{"compound": "(10-11) trigonal NaGe10MoTe8Se4 surface", "space_group": "P3m1", "method": "r2SCAN+rVV10", "remark": "may be polar", "γ_surf [J m-2]": 0.4}
{"compound": "orthorhombic SnSi9", "space_group": "Imm2", "method": "r2SCAN", "volume [A^3/atom]": 21}
{"compound": "monoclinic VSbO5", "space_group": "P2_1/c", "method": "r2SCAN+rVV10", "B0 [GPa]": 146}
{"compound": "triclinic CuZn7SnGe7N15", "space_group": "P1", "system": "without spin polarization", "method": "r2SCAN", "calculated band-gap energy [eV]": 1.6}
{"compound": "tetragonal NbW4", "space_group": "I4/m", "method": "r2SCAN", "ρ [g/cm^3]": 16.92, "energy relative to the most stable decomposition products [meV atom⁻¹]": 9, "atomization energy per atom [eV atom⁻¹]": 7.71, "density of states at the Fermi energy [per eV per atom]": 0.36}
{"compound": "monoclinic In(SeO4)(OH)", "space_group": "P2_1/c", "system": "(100) face", "method": "r2SCAN+rVV10", "electron affinity at the semilocal level [eV]": 5.13, "ionization energy (IE) calculated with a semilocal XC functional [eV]": 8.41}
{"compound": "hexagonal GeNb3S6", "space_group": "P6_3/mcm", "method": "r2SCAN", "net spin moment [μ_B/atom]": 0.0}
{"compound": "rhombohedral KFe3(SO4)2(OH)6", "space_group": "R-3m", "system": "neutral O monovacancy, O-rich conditions", "method": "r2SCAN+U", "E_form [eV]": 3.1}